Calculations on a substitutional Be atom paired with a substitutional N atom in diamond (carbon) (charge 0, spin 1/2, about Cs symmetry, nucleus: C with 4 C at 1.53 to 1.56 Å, 2.42 Å from the atom with the most spin, mean of 2 alike) with DD-PBE0 on HSE06 geometries yield an isotropic HFCC for ¹³C of 18.5 MHz, a ¹³C anisotropic hyperfine parameter b (A∥ = a + 2b) of 5.17 MHz and a site spin magnetisation (Voronoi-cell integration) of 0.036 electrons.

With HSE06, we obtain for Si-site Mg in 3C-silicon carbide (F4̄3m) (3C polytype, charge 0, spin 1, about C3v symmetry, nucleus: C with 4 Si at 1.88 to 1.89 Å, 2.92 Å from the atom with the most spin, mean of 3 alike) an isotropic HFCC for ¹³C of 3.70 MHz, a ¹³C anisotropic hyperfine parameter b (A∥ = a + 2b) of 2.06 MHz, a site spin magnetisation (Voronoi-cell integration) of 0.035 electrons, an atomic s spin population ρ_s (PAW sphere) of 0.002 electrons and a p-orbital spin population in the atom's PAW sphere of 0.021 electrons.